DFT results

At the r2SCAN ΔSCF on r2SCAN+rVV10 geometries level, a C atom (bonded to 3 H and Si; one of 3 alike) of intact adsorbed SiMe3(OMe) on monoclinic HfO2 (-111) surface after fluorination (18.3 × 10¹⁴ F atoms/cm²) (coverage 0.76 × 10¹⁴ cm⁻²) (remark: its lab check passed, but had no case like this; the surface is metastable, as it has a lower form; a bond of the surface opens) shows a C 1s binding energy (referenced to the vacuum level of the adsorbate-free surface, calibrated to one measured line) of 290.85 eV.